## Fe$_{6}$PtPdNi$_{2}$ (space group #99), (1 1 0) surface, 3.7 Å thin film
HSEsol results
remark: doubtful: it includes the strain energy of another functional's geometry
surface energy: 2.19 J/m2